Compound, System, Method, Remark, "ΔE, separated reactants → adsorbed products [eV]"
amorphous HfO2 with 6.7 OH per 100 Å² of surface, "reaction Si3H8 → SiH(SiH3)2* + H*, 1.19 nm² of surface per supercell", r²SCAN+rVV10, not checked against measurements; one patch of a glass that a learned potential made, 0.25